compound	space group	case	method	remark	result
a-SiO₂ (4.1 OH/nm²)	-	RuO4 adsorbed, 1.45 nm² cell	transition-state theory on r2SCAN+rVV10	not checked against measurements; one patch of a glass that a learned potential made; the slab has a lower form	Arrhenius parameter Ea of molecular desorption at 250 °C 0.53 eV; log10 of the attempt frequency for molecular desorption in s⁻¹ at 250 °C 15.2; common logarithm of k_des in s⁻¹ for the molecularly adsorbed species leaving intact at 150 °C 8.9; common logarithm of k_des in s⁻¹ for the molecularly adsorbed species leaving intact at 250 °C 10.1; common logarithm of k_des in s⁻¹ for the molecularly adsorbed species leaving intact at 350 °C 10.9; common logarithm of k_des in s⁻¹ for the molecularly adsorbed species leaving intact at 450 °C 11.5
a-HfO₂ (6.7 OH/nm²)	-	tricarbonyl(trimethylenemethane)ruthenium adsorbed on a full inhibitor layer of bis(dimethylamino)dimethylsilane (bound by SiMe2(NMe2)2 + H* → SiC4H12N* + C2H7N; 1.7 per nm²), 1.19 nm² cell	r2SCAN+rVV10	one patch of a glass that a learned potential made	shortest H–Hf distance between the molecule and the surface (H in the molecule, Hf in the surface) 3.22 angstrom; Ru height of the precursor above the pristine layer's top heavy atom 0.1 angstrom; Q_Bader(adsorbate) -0.02 e
three-coordinated Si defect (2 × Si, 1 × O neighbors) near the interface of Si(001) with Al₂O₃	-	0.6 Å into the Si from interface 2, the lower (001) face of Si against Al2O3, total charge +1, reaction: Si-H + H on an anion → bare Si + H2	HSE06	one path at one site in one model; the reactants have a lower arrangement; this method missed its lab check	activation energy of the forward reaction 0.41 eV; ΔE = E_final − E_initial 0.13 eV
reaction intermediate for cleavage of the Sn–O bond in Sn(OH)₃-OSn(OH)₃ (SnO₂ cluster model) by HF in aqueous solution	-	3 further explicit waters, etchant at 1 mol/L, a path on which the metal first binds the new group; at this point: with the bond whole and a new group other than water on the metal	ωB97M-V/SMD//B3LYP-D4	-	bond order (Wiberg) of the Sn–O linkage to the departing fragment 0.38; IAO charge on the central Sn atom 2.00 e; net atomic charge of the leaving O from IAO population analysis -0.86 e; Sn–F Wiberg index for the newly created bond 0.46
cubic In₂O₃	-	chromium incorporated on the indium sublattice (CrIn), on the 24d site with 6 O neighbours at a mean 2.19 Å	r2SCAN	this charge state isn't settled	nearest-neighbor Cr-O distance (charge state +3) 1.74 angstrom; off-centre displacement of the Cr atom at charge +3 0.17 angstrom; nearest-neighbor Cr-O distance (charge state +2) 1.78 angstrom; off-centre displacement of the Cr atom at charge +2 0.09 angstrom; nearest-neighbor Cr-O distance (charge state +1) 1.91 angstrom; off-centre displacement of the Cr atom at charge +1 0.02 angstrom
single Bi adatom on free-standing pristine graphene	-	-	rev-vdW-DF2 on r2SCAN+rVV10 geometries	the same calculation in r2SCAN+rVV10 missed its lab check	binding energy at the global-minimum site with respect to the free atom, positive if bound 0.18 eV; transition-state energy for penetration relative to the free atom 12.95 eV
adsorbate-free Mo(110)	-	O atom (bonded to 3 Mo of the surface) of reacted N2O (split into N2 (on Mo) and O (on Mo)), coverage 0.89 per nm²	RPBE ΔSCF on r2SCAN+rVV10 geometries	other products may be lower	O 1s core-level binding energy (CLBE, Fermi-level reference, aligned to one measured peak) 530.29 eV
low-density amorphous InGaZnO₄ (4.75 g/cm³)	-	O atom (bonded to 2 In, 1 Ga and 1 Zn; to 1 In, 1 Ga and 2 Zn without the defect; 1.80 Å from the defect) at an O vacancy (charge 0; the missing O was bonded to 3 In and 1 Ga; nearest metals In at 2.0 Å, Ga at 2.0 Å, In at 2.2 Å, In at 2.5 Å and Zn at 3.5 Å)	r2SCAN	not checked against measurements; a learned potential made the glass; with the core hole its sign may differ	initial-state contribution to the O 1s binding energy shift from the average over O atoms in the defect-free film 0.11 eV; initial-state ΔBE(O 1s) vs. the same atom without the defect -0.13 eV
amorphous In-Ga-Zn oxide (In:Ga:Zn = 1:3:2)	-	In atom (bonded to 6 O; 2.32 Å from the defect) at an O vacancy (charge +2; the missing O was bonded to 1 In and 3 Ga; nearest metals Ga at 2.2 Å, In at 2.3 Å, Ga at 2.5 Å, Ga at 2.6 Å and Ga at 3.0 Å)	r2SCAN	not checked against measurements; a learned potential made the glass; without the cell's charged background, about 0.2 eV higher per unit of positive charge; with the core hole its sign may differ	initial-state contribution to the In 1s binding energy shift from the average over In atoms in the defect-free film -0.06 eV; initial-state ΔBE(In 1s) vs. the same atom without the defect -0.20 eV
layered hexagonal (held flat) AlN with Sc on 25% of the cation sites	-	clamped to the wurtzite phase's (0001) plane at +2% biaxial strain, one quasi-random Al36Sc12N48 cell	HSE06 on r2SCAN+rVV10 geometries	not checked against measurements	valence-band maximum (VBM) position vs. that of the WZ film, with energies lined up at the anions 1.15 eV; conduction band minimum relative to that of the wurtzite film, aligned at the anions -0.35 eV
amorphous InGaO_x (In/Ga = 1/1)	-	O atom (bonded to 3 In; 3.11 Å from the defect) at interstitial H (charge -1; as a hydroxyl; nearest metals Ga at 2.6 Å, In at 2.6 Å, In at 2.6 Å, In at 2.7 Å and In at 3.2 Å)	r2SCAN	not checked against measurements; a learned potential made the glass; it may ionize in a larger cell; metals trap two of the electrons, and in HSE06 such forms are almost never as stable as charge +1; without the cell's charged background, about 0.2 eV higher per unit of positive charge; with the core hole its sign may differ	initial-state contribution to the O 1s binding energy shift from the average over O atoms in the defect-free film -0.44 eV; initial-state ΔBE(O 1s) vs. the same atom without the defect -0.19 eV
RhAl	Pm-3m	Al vacancy	RPBE + transition-state theory with r2SCAN vibrations	the same calculation in r2SCAN missed its lab check on diffusion in compounds	log10(D_defect / cm² s⁻¹) at 300 °C -18.4
vacuum-separated ZrO₂ (001) slab containing 6 cation planes and constructed from the non-centrosymmetric orthorhombic structure (space group Pca2_1)	-	polar axis c, with 4 H2O taken up on each face and 1 × (H⁺ taken off on the positive face and H⁺ added on the negative face) per 27 Å² cell	one-shot HSE06 on r2SCAN+rVV10 orbitals and geometries	not checked against measurements	surface energy per unit area (mean of both faces, relative to the crystal and free H2O at 0 K) -0.71 J m-2; E_form from bulk monoclinic P21/c and free molecular H₂O at 0 K -135.2 meV per cation; E_rel of the parent crystal (reference: bulk monoclinic P21/c) 62.4 meV per cation
vacuum-separated Hf₀.₅Zr₀.₅O₂ (010) slab containing 6 cation planes and constructed from the non-centrosymmetric orthorhombic structure (space group Pca2_1)	-	polar axis c, Hf and Zr in alternate planes, at +1.5% biaxial strain, bare	r2SCAN+rVV10	not checked against measurements	parent-crystal energy at the film's strain, referenced to the bulk monoclinic P21/c phase at zero strain 57.3 meV per cation
AlCl3 adsorbed on InP(100)-(2×2), ending in P dimers with one H each	-	coverage 0.72 per nm², intact	r2SCAN+rVV10	not checked against measurements	E_ads (vs. ½ Al₂Cl₆) -1.11 eV
Si	-	substitutional nitrogen impurity (NSi), charge -1, N relaxed off the site, no free-carrier scattering	PBEsol (partly with r2SCAN force constants) + T-matrix and Boltzmann transport	the same calculation in r2SCAN missed its lab check on dopants that give free carriers; from a small supercell, whose images affect the defect strongly; sensitive to a small gap between the defect's levels	phononic thermal conductivity at room temperature with 1 × 10¹⁷ defects per cubic centimeter 131 W/m-K; lattice thermal conductivity (LTC) with 1 × 10^18 defects/cm^3 at room temperature 126 W/m-K; phonon contribution to the thermal conductivity at room temperature with 1 × 10¹⁹ defects per cm³ 101 W/m-K; lattice thermal conductivity κL (300 K, 1e20 defects/cm³) 52.2 W/m-K
AlH₂Cl* → AlH₂* + Cl* on the Al-terminated Al₃Ta(110) surface	-	-	harmonic transition-state theory on optB88-vdW//rev-vdW-DF2	the same calculation in rev-vdW-DF2 missed its lab check on barriers	log₁₀ of the forward rate constant kf (s⁻¹) at 200 °C 7.3; log₁₀ of the forward rate constant kf (s⁻¹) at 300 °C 8.3; log₁₀ of the forward rate constant kf (s⁻¹) at 400 °C 9.0; common logarithm of the rate constant of the back reaction in s⁻¹ per site, at 300 °C and unit coverages 12.4; log10 of the reactive sticking coefficient at 300 °C 0.0
Ag(111)-supported Al4 cluster	-	lowest heaped or upright form	r2SCAN+rVV10	-	smallest Al-Al separation within the cluster 2.57 angstrom; shortest interatomic distance to Ag in the surface 2.55 angstrom; total Bader charge of the cluster 2.06 e; net spin magnetisation of the cluster by Hirshfeld partitioning 0.0 μB; adhesion energy of the cluster to the support, without cluster relaxation energy (positive = attractive) 6.29 eV
reaction Ru(dmbd)(CO)3* → Ru(dmbd)(CO)2* + CO* on Ru(0001) precovered with 7.5 O per nm²	-	1.59 nm² cell, dmbd: 2,3-dimethylbutadiene	harmonic transition-state theory on rev-vdW-DF2	this method missed its lab check on clean surfaces' barriers; may be too fast, as any rise to the separated fragments isn't counted	common logarithm of the reaction probability per surface collision from the gas phase at 300 °C, layer blocking not included 0.0
Ga vacancy with added H near the interface of amorphous Al₂O₃ on amorphous InGaZnO₄	-	2.2 Å into the amorphous InGaZnO4 from interface 1	HISS	one site in one model; the passivant doesn't stay bonded at the defect; includes a wider rearrangement of the stack; its depth differs with its charge; the same calculation in HSE06 missed its lab check	thermodynamic charge-state transition energy (+2/0) measured from the valence band top of amorphous InGaZnO₄ 2.14 eV
O vacancy close to the interface between SiO₂ and 4H-SiC(112̄0)	-	3.9 Å into the amorphous SiO2 from interface 1, at a site bonded to 2 Si	HISS	one site in one model; a metastable level in HSE06; not converged with the cell's size; the same calculation in HSE06 missed its lab check	+2/+1 CTL referenced to the 4H-SiC VBM 0.94 eV
Zn_Rh in Rh(100) (site depth 3.7 Å)	-	-	rev-vdW-DF2	this method missed its lab check on pure metals	substitution energy E_sub (Zn on the Rh site, elemental solid reference states) -0.33 eV
In-substituted wurtzite Al₀.₇₅Sc₀.₂₅N (12.5% cation-site substitution)	-	stress-free, one quasi-random Al30Sc12In6N48 cell, uniform polarization reversal through the layered hexagonal structure	r2SCAN	the same calculation in r2SCAN+rVV10 missed its lab check; real films switch at far lower fields	ideal coercive field from the steepest point of the switching energy profile, forward 20.4 MV/cm; Ec,int from the path's maximum slope, backward direction 20.1 MV/cm
AlN	-	aluminum–nitrogen divacancy (VAl–VN), charge +1, spin 1/2, about C1 symmetry, nucleus: Al with 4 N at 1.86 to 1.89 Å, 1.86 Å from the atom with the most spin	r2SCAN on HSE06 geometries	-	quadrupole coupling constant CQ(²⁷Al) -3.04 MHz; net spin within the atom's Voronoi cell -0.001 electrons
decomposition of chemisorbed or physisorbed AlH₂F to surface-bound AlHF and H on Al/Co-terminated CoAl(110)	-	-	r2SCAN+rVV10//rev-vdW-DF2	this method puts whole depositions too far uphill; the slab's lower magnetic state isn't used	ΔE of reaction with adsorbates at infinite separation -0.17 eV
the gas-phase dissociative ionization e⁻ + SiMeI → SiMe⁺ + I + 2 e⁻	-	-	CCSD(T)//ωB97X-D3(BJ)	not checked against measurements	0 K thermochemical limit for the reaction 10.02 eV
clean copper (111) surface	-	tetrakis(ethylmethylamido)hafnium adsorbed on a full inhibitor layer of ethanol (bound by EtOH → C2H5O* + ½ H2; 4.7 per nm²), less one molecule per cell,, 1.48 nm² cell	rev-vdW-DF2//r2SCAN+rVV10	not checked against measurements	energy of molecular adsorption, with negative values meaning bound -0.82 eV
β-Si₃N₄(0001) (NH₂: 6.0 nm⁻², NH: 6.0 nm⁻²)	-	etch step (*N)2GeF2 + HF(g) + H2O(g) → (*N)GeF3···*NH + H2O(g) (HF adding across the Ge-N back bond, with H2O as the proton's relay; once the site has reacted with 1 HF; Ge in place of the reacting Si atom; the site also has a dative bond to *NH2), 1.50 nm² cell	r2SCAN+rVV10	-	Ge-F distance at the transition state (a bond that the reaction forms) 2.70 Å; O-H distance at the transition state (a bond that the reaction forms) 1.24 Å; N-H distance at the transition state (a bond that the reaction forms) 1.22 Å; fluorine–hydrogen separation in the transition state for the bond that breaks 1.10 angstrom; oxygen–hydrogen separation in the transition state for the bond that breaks 1.34 angstrom; lower limit of the transition-state imaginary vibrational frequency 741 1/cm
clean Si(001)-2x1, Ge top layer	-	reaction Sn (adatom) + Ge (top layer) → Sn (top layer) + Ge (adatom) (incorporation of an adatom), 2.36 nm² cell	r2SCAN+rVV10	not checked against measurements	energy of incorporation, negative when favorable 0.20 eV
β-Ga₂O₃	C2/m, monoclinic	arsenic incorporated on the oxygen sublattice (AsO), on the O site with 3 Ga neighbours at a mean 1.87 Å, net spin 0 μB at charge +1 and 1 μB at charge 0, in a metastable form at charge 0	DD-r2SCAN	one charge is never the lowest (negative U); from an extrapolated curve; such values missed their lab check	E_rel (q = 0, from the q = +1 geometry) 1.86 eV; Huang–Rhys S of the final charge state 0 after a vertical transition at the geometry of charge state +1 54
gaseous TiS⁺	-	doublet, cation of: titanium monosulfide	ωB97X-D3(BJ)	-	zero-point energy correction 0.041 eV; harmonic wavenumber (ωe) 668 1/cm
4H-SiC	-	defect pair of fluorine incorporated on the carbon sublattice and an oxygen interstitial (F_{C}–Oᵢ), 4H polytype, charge +1, Cs symmetry, local vibrational mode: the only one, an asymmetric Si-O-Si stretch	HSE06 at r2SCAN's lattice	-	ν_harm 1044 1/cm